Calculated properties

When the reaction Si-H* + Ni(acac)2 → Si-Ni(acac)* + Hacac (ligand exchange on a hydrogen-ended surface) on silicon (100)-(2×1) surface, dimer dangling bonds each saturated by one H (slab model with a 1.18 nm² lateral cell) is calculated with r2SCAN+rVV10, the zero-point vibrational energy (ZPVE) correction to the adsorption energy of the reactant before it reacts is -0.01 eV and the zero-point vibrational energy (ZPVE) correction to the reaction energy between separated reactants and separated products is 0.04 eV.

When interstitial Ru in alpha-Al2O3 in R-3c (charge +3, spin 1/2, about C1 symmetry, nucleus: Al with 6 O at 1.85 to 1.99 Å, 3.37 Å from the atom with the most spin, the higher in isotropic coupling's size of 2 such) is calculated with HSE06 (remark: the isotropic part lacks core polarization), the isotropic component of the aluminum-27 hyperfine interaction is 8.85 MHz and the ²⁷Al dipolar hyperfine coupling b (A∥ = a_iso + 2b) is 1.31 MHz.

When a Zn atom (neighbours O at 1.92, 1.95, 2.05 and 2.12 Å; nearest metal Zn at 2.80 Å; 2.23 Å from the defect) at interstitial H (charge +1; as a hydroxyl; nearest metals Zn at 2.2 Å, In at 2.5 Å, Zn at 2.5 Å, In at 2.5 Å and In at 2.6 Å) in amorphous 5:1:6 indium-gallium-zinc oxide is calculated with r2SCAN (remark: not checked against measurements; a learned potential made the glass; without the cell's charged background, about 0.2 eV higher per unit of positive charge; with the core hole its sign may differ), the Zn 1s binding energy shift in the initial-state approximation, relative to the Zn mean in the pristine film is 0.32 eV and the initial-state contribution to the Zn 1s binding energy shift, referenced to the same atom with no defect present is 0.43 eV.

When the band of the Si-Ge stretch of GeH3 bonded to Si (mixed with the motion of the slab's own bonds; 2 modes per cell) at the reacting site after the step Ge2H6(g) → GeH3* + GeH3* (at the two atoms of one dimer (bare Si and bare Si)) on 2×1 Si₀.₅Ge₀.₅(001) with an adlayer of hydrogen everywhere but the reacting site (computational cell 2.5 nm² in area) is calculated with rev-vdW-DF2 (remark: the product may have lower forms), the average bond length for the stretching mode is 2.388 Å.

When the gas-phase abstraction pathway from SiH₂I₂ + SiCl₃ to SiH₂I + SiCl₃I is calculated with ωB97M-V//ωB97X-D3(BJ), the Eckart transmission coefficient for the highest-energy transition state at 100 °C is 1, the Eckart transmission coefficient for the highest-energy transition state at 200 °C is 1, the Eckart transmission coefficient for the highest-energy transition state at 300 °C is 1 and the Eckart transmission coefficient for the highest-energy transition state at 400 °C is 1.

We ran PBEsol on rescaled r2SCAN geometries on a freestanding 3.1 nm thick membrane with (0001) surface orientation, made of Al₃Ir in P6₃/mmc, no. 194 (24-layer slab, Al-terminated on both sides, surface layer 1.32 Å above the next Al/Ir layer before relaxation) and found that its electronic density of states at the Fermi energy, N(EF) is 0.265 states/(eV atom).

When an O atom (neighbours Ga at 1.85 Å (which has 4 O), Ga at 2.08 Å (5 O), In at 2.12 Å (5 O); 2.16 Å from the defect) at an O vacancy (charge +2; the missing O was bonded to 1 In and 3 Ga; nearest metals In at 2.0 Å, Ga at 2.3 Å, Ga at 2.3 Å, Ga at 2.6 Å and Ga at 3.4 Å) in amorphous In-Ga-Zn oxide (In:Ga:Zn = 1:2:1) (1 eV broadening, energy scale calibrated to ZnO's measured peak) is calculated with LAK with a full core hole on r2SCAN geometries (remark: such values missed their lab check; a learned potential made the glass; includes a lasting rearrangement of the glass), the E_onset (O K-edge, σ = 0.25 Mb) is 531.44 eV, the spectral centroid Ec of the oxygen K-edge absorption in the range 528 to 548 eV is 538.41 eV, the energy position of peak 1 of 3 in the O K-edge X-ray absorption near-edge structure is 534.2 eV, the E_peak (O K-edge XAS, 2nd of 3 peaks) is 537.5 eV and the position of the 3rd of 3 oxygen K-edge X-ray absorption peaks is 546.7 eV.

We ran DD-PBE0 on HSE06 geometries on the Ag_Si defect in 3C-CSi in F4̄3m, no. 216 (3C polytype, charge -1, spin 1, about C3v symmetry, nucleus: Si with 4 C at 1.82 to 1.89 Å, 1.82 Å from the atom with the most spin, mean of 3 alike) (remark: the isotropic part lacks core polarization) and found that its Fermi-contact hyperfine coupling a for silicon-29 is 8.94 MHz and its axial component b of the ²⁹Si hyperfine tensor (A∥ = a + 2b) is 0.16 MHz.

We ran HSE06 on the Feᵢ defect in rutile F₂Mg (remark: a lower state may be missing; the guest may have taken a host atom's site; this method missed its lab check) and found that its minimum stable charge state is -1 e.

When a gain peak (mostly the symmetric B-H stretch of BH2 bonded to two Ge) in the infrared difference spectrum (after less before, reacting groups only, field normal to the surface, 20 cm-1 line width) of the step BH3(g) → BH2* + H* (at the two atoms of one dimer (bare Ge and bare Ge)) on (2×1) reconstruction of clean Ge(001) (computational cell 2.6 nm² in area) is calculated with r2SCAN+rVV10 (remark: other bonds also changed, which the equation doesn't show; the product may have lower forms), the harmonic frequency is 2488 cm^-1.

When Ti on La's site in hexagonal La2O3 in P-3m1 (net spin 1 μB at charge 0 and 0 μB at charge -1, in a metastable form at charge 0) is calculated with r2SCAN (remark: the spin is unsure; the host also self-traps holes; such energies were too low in their lab check), the vertical emission energy for radiative hole capture at charge state -1 is 2.75 eV.

We ran r2SCAN+rVV10 on an N atom (bonded to 2 C and Si, and to Hf of the surface) of intact adsorbed SiH3(NMe2) on hydroxylated monoclinic HfO₂(1̄11) surface (2.3 terminal OH/nm², 2.3 bridging OH/nm²) (areal coverage of 0.76 per square nanometer) and found that its N-C bond length (min) is 1.47 Å, its longest N–C bond length is 1.48 Å, its N-Si bond distance is 1.86 Å, its bond length between adsorbate N and surface Hf is 2.50 Å and its Δz above the uppermost heavy atom of the adsorbate-free surface is 0.6 Å.

When the band of the bend of OH bonded to C and Hf (the lower in wavenumber of 2 such; one mode per cell) at the reacting site after the step O-HfCl3* + glycol → O-HfCl2(OCH2CH2OH)* + HCl (earlier: HfCl4 binds at O-H and loses Cl as HCl) on α-cristobalite SiO2(101) with 4.9 single silanols per nm² (1.6 nm² cell) is calculated with PBEsol (remark: such values missed their lab check in r2SCAN+rVV10; another conformer than in r2SCAN+rVV10; the product may have lower forms; less sure, as it couples to atoms that were held), the harmonic frequency is 450 cm^-1.

We ran transition-state theory on RPBE//r2SCAN+rVV10 on the reaction NH3(g) + Cl* → NH2* + HCl(g) (exchange with a surface group; the molecule's H atom bonds to the surface group's Cl atom, and the rest of the molecule stays on the surface) at a surface Al atom on otherwise pristine AlN(101̄0) surface (H on an adjacent N atom, 1.23 nm² surface cell) (remark: not checked against measurements; a higher saddle may lie on the way; the barrier may be largely the molecule's release from another site; the products lie above the transition state) and found that its log10 of the number of barrier crossings per second per free site from the gas at 1 Torr and 1100 °C is -2.0, its log10 of the number of barrier crossings per second per free site from the gas at 1 Torr and 1350 °C is -1.2, its log10 of the number of barrier crossings per second per free site from the gas at 1 Torr and 1600 °C is -0.6, its log10 of the first-order rate constant in s⁻¹ for barrier crossing from the adsorbed state at 1100 °C is 3.7, its log10 of the first-order rate constant in s⁻¹ for barrier crossing from the adsorbed state at 1350 °C is 5.2 and its log10 of the first-order rate constant in s⁻¹ for barrier crossing from the adsorbed state at 1600 °C is 6.3.

When a Ga atom (bonded to 5 O; 3.76 Å from the defect) at an O vacancy holding one H (charge -1; as H on metal; the missing O was bonded to 2 In and 1 Ga; nearest metals In at 1.8 Å, In at 1.8 Å, Ga at 2.1 Å, In at 3.1 Å and Ga at 3.2 Å) in amorphous 4:2:3 indium-gallium-zinc oxide is calculated with LAK on r2SCAN geometries (remark: such values missed their lab check; a learned potential made the glass; it may ionize in a larger cell; metals trap two of the electrons, and in HSE06 such forms are almost never as stable as charge +1), the NQCC C_Q for Ga-71 is -18.1 MHz.

When the gas-phase dissociation VCl3(OSiMe3)⁺ → VCl2(OSiMe3)⁺ + Cl is calculated with ωB97M-V//ωB97X-D3(BJ) (remark: not checked against measurements), the energy of dissociation at 0 K is 2.88 eV.